With RPBE, we obtain for Pd₃As(110) surface (I4̄) a H adsorption energy (RPBE) of -0.14 eV. With RPBE, we obtain for FeRuSi₂(100) surface (P2₁) a H adsorption energy (RPBE) of -0.30 eV. Calculations on Cr₂CoB₂(201) surface (P4/mbm) with RPBE yield a H adsorption energy (RPBE) of -0.56 eV, a N adsorption energy (RPBE) of -0.89 eV and a RPBE adsorption energy difference E_ads(H) − E_ads(N) of 0.33 eV. Calculations on the (0001) surface of Co2CuTe (P-3m1) (slab: large) with RPBE yield a H adsorption energy (RPBE) of 0.56 eV, a CO adsorption energy (RPBE) of -0.75 eV and a difference in adsorption energy (H minus CO) calculated with the RPBE functional of 1.31 eV. With RPBE, we obtain for Ni₃Rh₂CdGa₄Pb(001) surface (P4/nmm) (slab: large) a H adsorption energy (RPBE) of 0.63 eV. With RPBE, we obtain for the (001) surface of Ni2SnTe3 (P21) a H adsorption energy (RPBE) of 0.19 eV, a CO adsorption energy (RPBE) of -0.66 eV and a difference in adsorption energy (H minus CO) calculated with the RPBE functional of 0.85 eV. With RPBE, we obtain for BaB₂C₂(001) surface (P4/mbm) (slab: large) a H adsorption energy (RPBE) of -0.21 eV. With RPBE, we obtain for ZrIn₂(116) surface (I4₁/amd) (slab: large) a H adsorption energy (RPBE) of -0.47 eV, a N adsorption energy (RPBE) of -1.32 eV and a RPBE adsorption energy difference E_ads(H) − E_ads(N) of 0.86 eV. With RPBE, we obtain for YPaAs₂(001) surface (P4/nmm) (slab: large) a H adsorption energy (RPBE) of 0.78 eV, a CO adsorption energy (RPBE) of -0.45 eV and a difference in adsorption energy (H minus CO) calculated with the RPBE functional of 1.23 eV. Calculations on ThCoGe₂(061) surface (Cmcm) with RPBE yield a H adsorption energy (RPBE) of -0.08 eV. With RPBE, we obtain for the (100) surface of NiSiTe (P213) a H adsorption energy (RPBE) of -0.07 eV. Calculations on Ni₂Cu₄₉Ge₆(001) surface (Cm) with RPBE (remark: relaxed again to a volume 9% larger than its try's) yield a H adsorption energy (RPBE) of -0.37 eV, an OH adsorption energy (RPBE) of -0.10 eV and a difference in adsorption energy (H minus OH) calculated with the RPBE functional of -0.26 eV.